Calculated properties

According to r2SCAN+D3(BJ), NbSn2PtTe2Se6 (P-1) (remark: doubtful: the cell and its end members may not have kept one structure) has an alloy formation enthalpy from the P2/m parent compounds NbSn$_2$PtTe$_8$ and NbSn$_2$PtSe$_8$ of 5.679 meV atom⁻¹.
According to HSE06+D3(BJ), NbPtSe$_4$Sn$_2$Te$_4$ (P2/m, #10) (remark: doubtful: it includes the strain energy of another functional's geometry) has an alloy formation enthalpy from the P2/m parent compounds NbSn$_2$PtTe$_8$ and NbSn$_2$PtSe$_8$ of 8.045 meV atom⁻¹.